Simulation summary

PBE0-D3(BJ)//ωB97X-D3(BJ) predicts that the gas-phase dissociative electron attachment e⁻ + InMe3(thf) → InMe2(thf) + CH3⁻ (thf: tetrahydrofuran) (remark: not checked against measurements) has a thermochemical threshold Eth(0 K) of 2.80 eV.

B2GP-PLYP-D3(BJ)//ωB97X-D3(BJ) gives the gas-phase dissociative ionization e⁻ + SiH(OH)2 → SiH(OH)⁺ + OH + 2 e⁻ (remark: not checked against measurements) a thermochemical threshold Eth(0 K) of 12.57 eV.

r²SCAN-D4//ωB97X-D3(BJ) predicts that the F⁻ + GaF⁺ ion-pair channel of gas-phase GaF₂ under electron impact (remark: not checked against measurements) has a thermochemical threshold Eth(0 K) of 10.29 eV.

B2GP-PLYP-D3(BJ)//ωB97X-D3(BJ) gives the gas-phase DEA channel HfF₂(NH₃) + e⁻ → HfF₂⁻ + NH₃ (remark: not checked against measurements; the spin-orbit correction may lower a closed shell slightly too much) a thermochemical threshold Eth(0 K) of 0.09 eV.

PBE0-D3(BJ)//ωB97X-D3(BJ) predicts that the H⁻ + B(NH₂)⁺ ion-pair channel of gas-phase BH(NH₂) under electron impact (remark: not checked against measurements) has a thermochemical threshold Eth(0 K) of 11.34 eV.

PBE0-D3(BJ)//ωB97X-D3(BJ) gives the gas-phase dissociative ionization e⁻ + SiCl(OH)2 → Si(OH)2⁺ + Cl + 2 e⁻ (remark: not checked against measurements) a thermochemical threshold Eth(0 K) of 11.83 eV.

CCSD(T)//ωB97X-D3(BJ) gives the gas-phase dissociative electron attachment e⁻ + GaHI → GaI + H⁻ (remark: not checked against measurements) a thermochemical threshold Eth(0 K) of 0.31 eV.

r²SCAN-D4//ωB97X-D3(BJ) predicts that the gas-phase dissociative ionization e⁻ + InMe2Ph → InMePh + CH3⁺ + 2 e⁻ (remark: not checked against measurements) has a thermochemical threshold Eth(0 K) of 12.60 eV.

B2GP-PLYP-D3(BJ)//ωB97X-D3(BJ) predicts that dissociative ionization of gaseous OsOCl₂ into OsCl₂ + O⁺ + 2 e⁻ by electron impact (remark: not checked against measurements) has a thermochemical threshold Eth(0 K) of 19.66 eV.

B2GP-PLYP-D3(BJ)//ωB97X-D3(BJ) predicts that electron-induced heterolysis of gas-phase Ir(CO) into the Ir anion and the CO cation (remark: not checked against measurements) has a thermochemical threshold Eth(0 K) of 15.45 eV.

ωB97M-V//ωB97X-D3(BJ) gives the gas-phase dissociative ionization e⁻ + Zr(NH2)2(NMe2) → Zr(NH2)(NMe2)⁺ + NH2 + 2 e⁻ (remark: not checked against measurements) a thermochemical threshold Eth(0 K) of 10.15 eV.

B2GP-PLYP-D3(BJ)//ωB97X-D3(BJ) predicts that the gas-phase dissociative ionization e⁻ + SnMe3(NH2) → SnMe2(NH2) + CH3⁺ + 2 e⁻ (remark: not checked against measurements) has a thermochemical threshold Eth(0 K) of 12.57 eV.